Calculated properties

Calculations on Ta3CuZn2 [P4/mmm] with PET-OMat-S (machine-learned potential) yield a volume of 15.8 Å³/atom. With AM05, we obtain for tetragonal CMgScZr$_{2}$ [P4/mmm, No. 123] a density of states within about 0.2 eV of the Fermi level of 0.634 states/eV per atom. With GGA-PBEsol, we obtain for orthorhombic HgP$_{2}$ [Pna2$_{1}$, No. 33] a long-wavelength refractive index (mean over directions) of 3.635. With optB88-vdW, we obtain for orthorhombic BaCaF$_{6}$Sr [Imm2, No. 44] (remark: doubtful) a hole mass (harmonic mean over directions) of 3.503 m_e. With HSE, we obtain for orthorhombic GaO$_{4}$ScZn [Imma, No. 74] a calculated band gap of 4.48 eV. With r²SCAN, we obtain for orthorhombic As$_{2}$Ga$_{2}$P$_{2}$SiZn [Fmm2, No. 42] a volume of 20.8 Å³/atom. Calculations on hexagonal As$_{2}$Mo$_{3}$P [P-62c, No. 190] with rev-vdW-DF2 yield an energy of formation of -0.36 eV/atom. Calculations on monoclinic Co$_{3}$CsK$_{2}$Se$_{6}$ [C2/m, No. 12] with r²SCAN (remark: doubtful) yield a hole mass (harmonic mean over directions) of 0.934 m_e.